TiPd4In3 (P4/mmm) / r²SCAN / absorptive part of the interband relative permittivity at 3 eV 12 / absorptive part of the interband relative permittivity at 5 eV 8.8
Cr4Mn2Zn3N3 (C2/c) / r²SCAN / distance between the nearest chromium and nitrogen atoms 1.98 Å / distance between the nearest manganese and nitrogen atoms 2.05 Å / distance between the nearest manganese and zinc atoms 2.66 Å
CaSc4Cu5 (P4/mmm) / r²SCAN / real part of the dielectric constant at a wavelength of 633 nm -4.1 / Im(ε) at 633 nm 7.9
monoclinic Br₅CdRbSn (C2/c, monoclinic) / r²SCAN+rVV10 / cell volume per atom 36.7 Å3/atom